Calculated properties

HfTa$_3$C$_2$As$_2$ in P3m1, No. 156, neutral C vacancy defect (next to 6 Ta), relative to the pure elements, supercell of 32 atoms by rev-vdW-DF2 (remark: doubtful: it includes the strain energy of another functional's geometry) => ΔE$_f$ 2.39 eV